Simulation summary

crystal & space group & system & method & result \\
\hline
hexagonal ScS (scandium monosulphide) & P6$_{3}$/mmc & (11$\bar{2}$0) slab, thickness t = 9.0 Å & PBEsol & surface energy 1.3 J/m² \\
trigonal Ba$_{3}$SrSi$_{8}$ & P$\bar{3}$m1 & - & PET-MAD-S 1.6 (machine-learned potential) & G$_{Hill}$ 31.81 GPa; Young's modulus (Voigt–Reuss–Hill average) 78.94 GPa; elastic stiffness coefficient c$_{11}$ 100.5 GPa; elastic stiffness coefficient c$_{12}$ 33.85 GPa; elastic stiffness coefficient c$_{13}$ 33.03 GPa; elastic stiffness coefficient c$_{33}$ 65.43 GPa \\